Relaxed structures from a DFT study of interstitial O at the As core of the 90° Shockley partial in BAs (F-43m)

They can include metastable forms and reference structures, such as a clean host or a free molecule. Learned potentials proposed many of the starting structures, and made any amorphous part.

The defect in the dipole's cell (As288B288O, charge -2), relaxed in r2SCAN:
577
Lattice="16.5858 -16.6472 0.0114 18.557 16.6472 -0.0169 0 0 13.5337" pbc="T T T"
As 17.36 -14.205 0.027
B 19.263 -13.494 0.027
As 13.32 -11.438 0.013
As 19.167 -11.422 0.018
B 15.262 -10.73 0.019
B 21.08 -10.7 0.013
As 9.279 -8.701 0.015
As 15.215 -8.652 0.015
As 21.046 -8.647 0.009
B 17.168 -7.963 0.014
As 17.179 -5.889 0.014
As 22.984 -5.914 0.002
B 24.928 -5.26 0.017
B 7.257 -5.177 0.011
B 13.261 -5.18 0.01
B 19.136 -5.202 0.01
As 24.948 -3.216 0.018
As 30.646 -3.208 0.003
As 7.192 -3.083 0.005
As 13.335 -3.092 0.011
As 19.209 -3.131 0.011
B 3.222 -2.432 0.029
B 15.346 -2.418 0.011
B 21.167 -2.449 0.002
As 32.379 -0.374 0.007
As 15.559 -0.342 0.024
B 17.538 0.348 0.008
B 30.443 0.315 -0.005
As 17.773 2.422 0.01
As 6.5 2.489 0.009
As 12.06 2.555 0.025
B 19.758 3.115 0.005
B 13.994 3.18 0.01
As 25.828 5.104 0
As 14.073 5.231 0.008
As 19.877 5.191 0.007
B 27.844 5.816 0.004
B 16.015 5.908 0.007
B 21.861 5.871 0.007
As 16.05 7.969 0.006
As 21.9 7.957 0.006
B 12.191 8.65 0.007
B 23.872 8.647 0.006
B 17.992 8.662 0.004
As 12.183 10.691 0.016
As 17.977 10.733 0.004
As 23.859 10.745 0.003
B 14.106 11.388 -0.003
B 19.916 11.431 0.005
As 19.845 13.507 0.008
B 15.952 14.183 0.002
B 26.887 -2.581 0.071
As 3.011 -0.339 0.077
B 1.022 0.354 0.05
B 6.748 0.392 0.081
As 27.115 -0.578 0.283
B 11.6 0.571 0.299
B 9.949 0.566 0.995
As 9.329 2.543 1.528
As 10.302 -3.012 1.592
As 29.435 -0.515 1.568
O 28.017 2.091 1.649
B 7.369 5.972 1.644
As 14.457 -14.214 1.716
B 16.371 -13.501 1.719
As 16.256 -11.428 1.711
As 22.049 -11.395 1.695
B 12.281 -10.782 1.707
B 18.186 -10.73 1.71
As 12.25 -8.677 1.7
As 18.142 -8.661 1.705
As 23.935 -8.645 1.678
B 8.29 -7.978 1.707
B 14.22 -7.967 1.708
B 20.079 -7.965 1.702
B 25.877 -7.998 1.693
As 25.873 -5.97 1.699
As 14.23 -5.876 1.709
As 20.086 -5.905 1.702
As 8.29 -5.85 1.697
B 27.803 -5.307 1.736
B 16.209 -5.195 1.708
B 22.028 -5.231 1.696
B 10.279 -5.132 1.65
As 22.075 -3.175 1.695
As 4.248 -3.107 1.722
As 16.284 -3.116 1.713
B 24.012 -2.532 1.704
B 29.696 -2.546 1.692
B 6.203 -2.369 1.733
B 12.381 -2.357 1.685
B 18.267 -2.43 1.706
As 24.08 -0.474 1.666
As 18.435 -0.354 1.712
B 20.411 0.332 1.693
B 33.26 0.345 1.704
B 14.684 0.363 1.729
As 26.263 2.178 1.734
As 14.89 2.44 1.704
As 20.695 2.403 1.7
As 3.657 2.454 1.713
B 29.109 2.979 1.684
B 16.849 3.127 1.705
B 22.723 3.074 1.695
B 5.529 3.196 1.692
B 11.177 3.31 1.685
As 28.864 5.107 1.691
As 16.957 5.2 1.7
As 22.836 5.161 1.699
As 11.204 5.314 1.691
B 24.844 5.819 1.703
B 13.141 5.942 1.696
B 18.919 5.892 1.699
As 24.873 7.942 1.696
As 13.158 7.979 1.698
As 18.961 7.968 1.698
B 15.089 8.665 1.698
B 20.921 8.661 1.697
As 15.072 10.72 1.697
As 20.91 10.744 1.698
B 16.995 11.423 1.696
B 22.865 11.452 1.697
As 16.925 13.49 1.695
B 18.838 14.199 1.698
As 18.638 16.291 1.709
As 27.795 -3.278 1.759
As 12.722 -0.285 1.77
B 25.987 0.176 1.82
B 3.98 0.374 1.779
As 6.043 -0.268 1.874
As 9.844 -0.239 3.03
B 9.404 -2.303 3.293
B 30.282 0.319 3.342
B 8.354 3.28 3.251
As 8.335 5.303 3.314
As 17.356 -14.206 3.415
B 19.261 -13.492 3.413
As 13.312 -11.448 3.403
As 19.163 -11.426 3.402
B 15.257 -10.738 3.402
B 21.08 -10.72 3.394
As 9.279 -8.7 3.395
As 15.213 -8.66 3.399
As 21.041 -8.664 3.392
B 11.252 -7.965 3.386
B 17.167 -7.968 3.398
B 22.97 -7.98 3.377
As 17.178 -5.894 3.397
As 22.967 -5.943 3.385
As 11.256 -5.844 3.37
B 24.908 -5.318 3.385
B 13.25 -5.165 3.401
B 19.135 -5.206 3.395
B 7.309 -5.118 3.398
As 24.908 -3.302 3.386
As 30.633 -3.189 3.403
As 13.303 -3.068 3.411
As 19.206 -3.136 3.395
As 7.299 -2.98 3.395
B 21.164 -2.456 3.391
B 3.202 -2.436 3.406
B 15.329 -2.41 3.41
As 21.302 -0.38 3.39
As 32.294 -0.378 3.361
As 2.981 -0.343 3.425
B 17.529 0.35 3.425
B 23.253 0.268 3.371
B 1.005 0.353 3.408
B 11.785 0.395 3.445
As 23.623 2.342 3.432
As 17.774 2.424 3.401
As 30.11 2.399 3.412
As 12.023 2.483 3.373
As 6.478 2.558 3.398
B 13.97 3.144 3.393
B 19.761 3.116 3.396
B 32.021 3.124 3.413
As 25.829 5.115 3.414
As 14.06 5.21 3.387
As 19.88 5.194 3.392
B 27.847 5.817 3.386
B 16.007 5.895 3.391
B 21.867 5.877 3.39
B 10.253 5.974 3.376
As 10.253 7.998 3.384
As 16.044 7.961 3.389
As 21.909 7.968 3.388
B 12.195 8.646 3.392
B 17.987 8.658 3.39
B 23.888 8.666 3.386
As 12.186 10.679 3.403
As 17.971 10.73 3.388
As 23.886 10.778 3.384
B 14.099 11.399 3.392
B 19.909 11.427 3.388
As 19.832 13.502 3.388
B 15.94 14.187 3.382
B 26.809 -2.595 3.456
As 15.531 -0.335 3.451
B 25.711 2.999 3.49
As 26.47 -0.593 3.683
B 6.932 0.562 3.699
B 8.574 0.558 4.406
As 9.193 2.524 4.929
As 10.289 -3.012 5.043
As 24.222 -0.569 4.95
B 7.376 5.958 5.031
As 14.446 -14.219 5.116
B 16.364 -13.509 5.115
As 16.249 -11.434 5.099
As 22.045 -11.388 5.094
B 12.292 -10.756 5.089
B 18.182 -10.735 5.095
As 12.256 -8.662 5.08
As 18.139 -8.664 5.091
As 23.938 -8.65 5.066
B 8.29 -7.979 5.089
B 14.224 -7.963 5.088
B 20.077 -7.971 5.085
B 25.874 -7.983 5.084
As 25.869 -5.955 5.09
As 8.29 -5.855 5.086
As 14.237 -5.877 5.087
As 20.084 -5.911 5.086
B 27.805 -5.301 5.1
B 16.216 -5.196 5.089
B 22.026 -5.242 5.079
B 10.274 -5.133 5.068
As 27.783 -3.269 5.118
As 22.072 -3.191 5.081
As 4.228 -3.126 5.088
As 16.296 -3.119 5.093
B 24.012 -2.585 5.072
B 29.648 -2.491 5.082
B 6.162 -2.373 5.085
B 12.332 -2.351 5.124
B 18.28 -2.429 5.091
As 18.469 -0.354 5.104
As 29.465 -0.398 5.064
B 20.442 0.339 5.092
B 33.221 0.342 5.078
B 3.857 0.369 5.127
As 26.985 2.337 5.102
As 14.873 2.441 5.096
As 20.695 2.411 5.096
As 3.652 2.459 5.095
B 16.844 3.123 5.091
B 22.703 3.09 5.105
B 28.978 3.08 5.073
B 5.533 3.215 5.095
B 11.128 3.181 5.061
As 11.176 5.241 5.063
As 16.955 5.199 5.085
As 22.835 5.174 5.085
As 28.887 5.162 5.078
B 24.841 5.85 5.089
B 13.12 5.904 5.077
B 18.919 5.889 5.084
As 13.147 7.953 5.079
As 18.96 7.965 5.081
As 24.869 7.956 5.081
B 15.081 8.65 5.079
B 20.92 8.655 5.081
As 15.068 10.709 5.078
As 20.905 10.737 5.078
B 16.99 11.424 5.078
B 22.858 11.439 5.076
As 16.921 13.497 5.078
B 18.839 14.2 5.08
As 18.634 16.291 5.081
As 5.806 -0.289 5.176
As 12.487 -0.26 5.247
B 27.487 0.296 5.187
B 14.563 0.371 5.154
As 8.679 -0.268 6.408
B 9.136 -2.333 6.667
As 21.414 -0.376 6.746
B 23.452 0.295 6.734
As 23.738 2.361 6.746
B 8.352 3.26 6.662
As 8.326 5.288 6.718
As 17.358 -14.205 6.802
B 19.263 -13.495 6.799
As 13.294 -11.451 6.786
As 19.166 -11.424 6.787
B 15.247 -10.742 6.789
B 21.079 -10.702 6.781
As 9.284 -8.691 6.783
As 15.208 -8.659 6.783
As 21.044 -8.65 6.778
B 11.258 -7.971 6.77
B 17.165 -7.966 6.783
B 22.977 -7.964 6.761
As 11.271 -5.862 6.753
As 17.18 -5.89 6.783
As 22.983 -5.92 6.771
B 24.922 -5.268 6.782
B 7.258 -5.177 6.777
B 13.262 -5.179 6.778
B 19.143 -5.201 6.78
As 24.952 -3.227 6.785
As 30.628 -3.194 6.77
As 7.192 -3.083 6.772
As 13.337 -3.091 6.78
As 19.222 -3.127 6.783
B 26.879 -2.594 6.817
B 3.219 -2.432 6.794
B 15.349 -2.417 6.783
B 21.193 -2.447 6.776
As 32.318 -0.371 6.783
As 3.003 -0.34 6.837
As 15.563 -0.341 6.798
B 17.546 0.348 6.786
B 30.342 0.29 6.787
B 1.008 0.353 6.808
B 6.75 0.392 6.847
As 17.776 2.422 6.785
As 29.991 2.364 6.786
As 6.502 2.488 6.775
As 12.058 2.556 6.793
B 25.826 3.014 6.762
B 19.763 3.114 6.786
B 31.945 3.118 6.78
B 13.992 3.182 6.778
As 25.848 5.125 6.765
As 14.071 5.233 6.775
As 19.88 5.191 6.778
B 27.846 5.833 6.768
B 16.013 5.91 6.774
B 21.867 5.871 6.78
B 10.251 5.955 6.752
As 10.251 7.986 6.759
As 16.048 7.971 6.772
As 21.902 7.957 6.775
B 12.193 8.639 6.768
B 23.874 8.648 6.775
B 17.99 8.665 6.771
As 12.183 10.673 6.774
As 17.974 10.736 6.771
As 23.86 10.745 6.77
B 14.097 11.395 6.763
B 19.914 11.433 6.771
As 19.841 13.509 6.773
B 15.935 14.188 6.767
As 27.097 -0.584 6.962
B 11.598 0.572 7.067
B 9.948 0.566 7.763
As 9.328 2.543 8.296
As 23.935 -8.642 8.447
B 10.28 -5.13 8.418
As 10.302 -3.011 8.359
B 7.369 5.974 8.412
As 14.424 -14.217 8.482
B 16.352 -13.501 8.484
As 16.25 -11.429 8.478
As 22.051 -11.393 8.462
B 12.264 -10.791 8.477
B 18.184 -10.728 8.476
As 12.24 -8.679 8.468
As 18.145 -8.657 8.473
B 8.293 -7.973 8.476
B 14.215 -7.972 8.476
B 20.085 -7.957 8.47
B 25.874 -7.991 8.464
As 25.87 -5.961 8.472
As 14.23 -5.877 8.476
As 20.101 -5.892 8.472
As 8.291 -5.847 8.464
B 27.809 -5.332 8.484
B 16.212 -5.195 8.476
B 22.049 -5.208 8.465
As 27.808 -3.32 8.497
As 4.248 -3.107 8.487
As 16.292 -3.114 8.48
As 22.121 -3.141 8.471
B 29.692 -2.557 8.478
B 24.076 -2.48 8.474
B 6.203 -2.369 8.499
B 12.381 -2.356 8.452
B 18.282 -2.427 8.476
As 29.431 -0.527 8.489
As 18.478 -0.353 8.473
As 24.254 -0.404 8.481
As 12.721 -0.284 8.537
B 20.486 0.334 8.463
B 26.196 0.279 8.533
B 33.252 0.345 8.464
B 3.979 0.374 8.54
B 14.681 0.365 8.496
As 26.738 2.303 8.492
As 14.887 2.442 8.471
As 20.735 2.404 8.465
As 3.663 2.455 8.478
B 28.881 2.966 8.472
B 16.845 3.129 8.471
B 22.778 3.067 8.468
B 5.534 3.197 8.458
B 11.176 3.311 8.453
As 28.835 5.104 8.465
As 16.956 5.201 8.466
As 22.856 5.158 8.465
As 11.204 5.315 8.46
B 24.861 5.823 8.474
B 13.14 5.943 8.464
B 18.919 5.894 8.466
As 24.878 7.944 8.466
As 13.157 7.98 8.466
As 18.961 7.969 8.464
B 15.087 8.667 8.463
B 20.921 8.662 8.464
As 15.069 10.723 8.462
As 20.909 10.745 8.463
B 16.992 11.426 8.461
B 22.865 11.452 8.463
As 16.919 13.494 8.459
B 18.833 14.201 8.461
As 18.632 16.293 8.466
As 6.043 -0.268 8.638
As 9.843 -0.239 9.796
B 8.355 3.282 10.018
B 22.98 -7.96 10.145
As 11.256 -5.841 10.137
B 9.403 -2.302 10.059
As 27.118 -0.579 10.129
B 30.387 0.297 10.134
As 12.021 2.484 10.14
B 19.766 3.114 10.149
As 8.335 5.305 10.081
B 10.253 5.978 10.143
As 17.365 -14.203 10.169
B 19.267 -13.488 10.172
As 13.298 -11.453 10.167
As 19.168 -11.42 10.166
B 15.25 -10.742 10.168
B 21.085 -10.711 10.16
As 9.282 -8.694 10.166
As 15.211 -8.661 10.165
As 21.05 -8.652 10.159
B 11.252 -7.961 10.155
B 17.168 -7.966 10.164
As 17.184 -5.89 10.164
As 22.988 -5.913 10.157
B 24.928 -5.258 10.159
B 13.25 -5.163 10.167
B 19.145 -5.197 10.162
B 7.309 -5.118 10.166
As 24.959 -3.214 10.173
As 30.643 -3.197 10.177
As 13.304 -3.067 10.176
As 19.229 -3.125 10.163
As 7.298 -2.979 10.162
B 26.89 -2.589 10.184
B 3.203 -2.435 10.171
B 15.331 -2.409 10.174
B 21.194 -2.438 10.163
As 21.391 -0.367 10.166
As 32.355 -0.366 10.157
As 2.984 -0.342 10.186
As 15.538 -0.335 10.208
B 23.369 0.28 10.199
B 1.012 0.355 10.166
B 11.784 0.396 10.211
B 17.541 0.351 10.178
As 23.717 2.345 10.186
As 17.778 2.424 10.158
As 29.998 2.364 10.153
As 6.479 2.559 10.164
B 25.82 2.99 10.22
B 13.968 3.146 10.16
B 31.952 3.118 10.152
As 25.847 5.11 10.188
As 14.059 5.213 10.155
As 19.884 5.193 10.153
B 27.845 5.826 10.163
B 16.006 5.897 10.156
B 21.872 5.876 10.151
As 10.253 8.003 10.152
As 16.043 7.962 10.154
As 21.91 7.967 10.151
B 12.196 8.65 10.162
B 17.986 8.659 10.155
B 23.889 8.666 10.153
As 12.188 10.683 10.17
As 17.971 10.73 10.153
As 23.887 10.778 10.151
B 14.105 11.395 10.163
B 19.909 11.428 10.153
As 19.833 13.503 10.152
B 15.949 14.19 10.155
B 6.931 0.562 10.465
B 8.573 0.558 11.173
As 9.192 2.524 11.696
As 14.466 -14.216 11.846
As 12.257 -8.662 11.847
As 23.942 -8.642 11.831
B 25.877 -7.97 11.849
B 22.034 -5.219 11.848
B 10.273 -5.133 11.835
As 10.289 -3.012 11.809
B 20.438 0.338 11.839
As 20.694 2.41 11.841
B 16.845 3.123 11.85
B 22.7 3.09 11.829
B 11.128 3.182 11.828
As 11.176 5.242 11.83
As 16.955 5.199 11.848
As 22.833 5.171 11.847
As 28.889 5.154 11.85
B 13.119 5.908 11.846
B 18.919 5.888 11.846
B 7.377 5.964 11.797
As 13.146 7.958 11.849
As 18.96 7.964 11.845
As 24.869 7.952 11.848
B 15.084 8.647 11.847
B 20.92 8.654 11.845
As 15.073 10.702 11.846
As 20.905 10.737 11.843
B 16.995 11.42 11.846
B 22.857 11.439 11.842
As 16.93 13.492 11.844
B 18.847 14.2 11.848
B 16.377 -13.502 11.853
As 16.256 -11.429 11.859
As 22.047 -11.384 11.859
B 12.293 -10.756 11.857
B 18.187 -10.729 11.859
As 18.144 -8.659 11.856
B 8.288 -7.979 11.857
B 14.225 -7.962 11.854
B 20.081 -7.962 11.851
As 8.289 -5.855 11.854
As 14.237 -5.876 11.852
As 20.093 -5.901 11.853
As 25.875 -5.936 11.856
B 27.812 -5.284 11.873
B 16.216 -5.195 11.854
As 22.105 -3.165 11.854
As 27.803 -3.248 11.887
As 4.228 -3.125 11.855
As 16.297 -3.119 11.854
B 24.037 -2.496 11.859
B 29.678 -2.492 11.861
B 6.161 -2.373 11.852
B 12.332 -2.351 11.889
B 18.28 -2.427 11.85
As 24.34 -0.472 11.869
As 18.47 -0.353 11.854
As 29.554 -0.39 11.853
As 5.806 -0.288 11.942
B 27.54 0.271 11.943
B 33.286 0.345 11.85
B 3.857 0.37 11.893
B 14.565 0.371 11.914
As 26.987 2.305 11.905
As 14.874 2.441 11.859
As 3.653 2.461 11.858
B 28.982 3.068 11.874
B 5.533 3.217 11.86
B 24.84 5.843 11.853
As 18.669 16.294 11.853
As 12.488 -0.26 12.01
As 8.678 -0.268 13.175
B 9.135 -2.333 13.434
B 8.351 3.261 13.429
B 13.487 -13.509 13.528
B 11.257 -7.977 13.537
B 22.979 -7.96 13.526
As 11.269 -5.866 13.519
As 21.33 -0.375 13.529
B 23.295 0.263 13.478
As 23.626 2.337 13.497
As 30.153 2.398 13.511
B 25.694 2.98 13.49
As 8.326 5.289 13.484
B 10.251 5.956 13.517
As 10.253 7.988 13.522
